Calculated properties

Formula  Case  Theory  Remark  Result
the reaction O2* → 2 O* on Rh(111)  -  r2SCAN+rVV10//rev-vdW-DF2  not checked against measurements; the slab's lower magnetic state isn't used  ΔE_rxn (species adsorbed separately) -2.93 eV
amorphous In-Ga-Zn oxide (In:Ga:Zn = 1:1:4)  O atom (bonded to 2 Ga and 2 Zn; 2.94 Å from the defect) at an O vacancy holding one H (charge +1; as H on metal; the missing O was bonded to 1 In, 1 Ga and 2 Zn; nearest metals Ga at 1.9 Å, Zn at 2.0 Å, In at 2.5 Å, Zn at 2.6 Å and Zn at 3.3 Å)  HSE06 on r2SCAN geometries  such values missed their lab check; a learned potential made the glass  NQCC C_Q for ¹⁷O 2.83 MHz
bare cobalt(0001)  reaction Ta(NMe2)5 → Ta(NMe2)4* + NMe2* (Ta(NMe2)5 = pentakis(dimethylamido)tantalum), in-plane cell area 0.84 nm²  r2SCAN+rVV10  not checked against measurements  reaction energy to the adsorbed products relative to the separated reactants (annealed surface) -1.38 eV
germanium (Ge)  Mg on a lattice site, 1×10²⁰ cm⁻³ of defects in the -2 charge state, neglecting phonon-carrier scattering  r2SCAN + T-matrix and Boltzmann transport  this method missed its lab check on dopants that give free carriers  κph at room temperature for a 20 nm phonon-boundary scattering length 6.77 W/(m·K); κph at room temperature for a 100 nm phonon-boundary scattering length 12.7 W/(m·K); κph at room temperature for a 1000 nm phonon-boundary scattering length 20.6 W/(m·K)